{"formula": "cubic SrAuP", "sg": "P2₁3", "case": "Y_{Sr} defect, on 1 of 8 sublattice sites", "xc": "BEEF-vdW", "substitutional energy [eV]": 0.39}
{"formula": "monoclinic ordered Ga₀.₂₅Al₀.₇₅Sb", "sg": "Cc", "case": "Cd_{Al} defect (site 1 of 3), on 1 of 12 sublattice sites", "xc": "PET-OMat-S (machine-learned potential)", "substitutional energy [eV]": 0.51}